First-principles data

1. LaScO3 (lanthanum scandium oxide) (space group R3c): PBEsol (remark: doubtful: the cell and its end members may not have kept one structure) E_mix (ref. La2O3 and Sc2O3, both R-3c) -77.82 meV/atom